Calculated properties

Compound, Symmetry, Theory, Result
RhAsSe, No. 198, PBEsol+DMFT, largest lasting moment of a d shell in the paramagnet 0.000 μB; largest instantaneous moment of a d shell 1.178 μB
TiOsAl2, F-43m, PBEsol+DMFT, largest lasting moment of a d shell in the paramagnet 0.000 μB; largest instantaneous moment of a d shell 1.600 μB
VMo, No. 221, PBEsol+DMFT, largest lasting moment of a d shell in the paramagnet 0.114 μB; largest instantaneous moment of a d shell 1.807 μB; mass enhancement of the quasiparticles 1.155
MgNbN2, R-3m, PBEsol+DMFT, largest lasting moment of a d shell in the paramagnet 0.077 μB; largest instantaneous moment of a d shell 1.557 μB; mass enhancement of the quasiparticles 1.093